DFT results

a Ge dangling bond back-bonded to three Ge atoms near the Al₂O₃/Ge(001) interface (0.7 Å into the Ge from interface 1, the upper (001) face of Ge against Al2O3, total charge +1, reaction: Ge-H → bare Ge + H in a nearby bond) was studied in HISS (remark: one path at one site in one model; the bonds that change differ from those named; an end point may not be fully relaxed; not checked against measurements), where its energy of the final state relative to the neutral passivated site alone and a hole at the valence edge of Ge equals 0.76 eV.